Simulation summary

| Crystal | Symmetry | System | Functional | Remark | Result |
|---|---|---|---|---|---|
| mullite-type Bi₂Al₄O₉ | - | +2% axial strain in the [010] direction | GGA-PBE | - | longest distance from Bi to its first shell of neighbours 2.455 Å; mean transverse strain -0.541 % |
| monoclinic BiMnS₃ | C2/m | (010) biaxial strain, ε = +2.25% | rev-vdW-DF2 | - | longest distance from Bi to its first shell of neighbours 2.800 Å; strain normal to the (010) plane -1.724 % |
| Bi2FeAlO6 | Pmm2 | +2% biaxial strain in the (001) plane | rev-vdW-DF2 | not the ground state | longest distance from Bi to its first shell of neighbours 2.335 Å; strain normal to the (001) plane -2.504 % |
| orthorhombic Ga₅P₂Bi₃ | Imm2 | (100) biaxial strain, ε = -1.5% | GGA-PBE | - | longest distance from Bi to its first shell of neighbours 2.762 Å; strain normal to the (100) plane 1.026 % |
| monoclinic Bi₇As₃ | Cm | (010) biaxial strain, ε = -1% | GGA-PBE | - | longest distance from Bi to its first shell of neighbours 3.541 Å; strain normal to the (010) plane 0.693 % |
| Bi-IV | Cmce | +1% biaxial strain in the (100) plane | GGA-PBEsol | - | longest distance from Bi to its first shell of neighbours 3.666 Å; strain normal to the (100) plane -1.262 % |
| monoclinic Cr₂AlBi | P2₁ | (001) biaxial strain, ε = +3% | DFT-LDA | - | longest distance from Bi to its first shell of neighbours 3.289 Å; strain normal to the (001) plane -3.221 % |
| monoclinic BiSbS₃ | C2 | (001) biaxial strain, ε = +1% | GGA-PBEsol | - | longest distance from Bi to its first shell of neighbours 2.873 Å; strain normal to the (001) plane -0.240 % |
| orthorhombic ZnBi₂O₆ | Pmn2₁ | - | GGA-PBE | - | longest distance from Bi to its first shell of neighbours 2.218 Å |
| orthorhombic Cd₃PBi | Cmme | at 2 gigapascals | GGA-PBEsol | - | longest distance from Bi to its first shell of neighbours 3.309 Å; change in volume -3.827 % |
| orthorhombic bismuth oxide bromide | Pnma | (001) biaxial strain, ε = +0.75% | r²SCAN | - | longest distance from Bi to its first shell of neighbours 2.261 Å; strain normal to the (001) plane -0.443 % |
| orthorhombic ordered In₀.₇₅Ga₀.₂₅Bi | Pmm2 | (100) biaxial strain, ε = +2.4% | GGA-PBEsol | - | longest distance from Bi to its first shell of neighbours 4.033 Å; strain normal to the (100) plane -3.095 % |
| monoclinic MgBi₂SnO₆ | Cm | at 5 gigapascals | GGA-PBE | - | longest distance from Bi to its first shell of neighbours 2.549 Å; change in volume -5.787 % |
| Ni2GaBi | Pmn21 | +1.5% uniaxial strain along [001] | GGA-PBE | - | longest distance from Bi to its first shell of neighbours 3.459 Å; mean transverse strain -0.618 % |
| orthorhombic Li₂BiSbS₄ | Pmma | at 0.5 gigapascals | GGA-PBE | - | longest distance from Bi to its first shell of neighbours 2.854 Å; change in volume -0.828 % |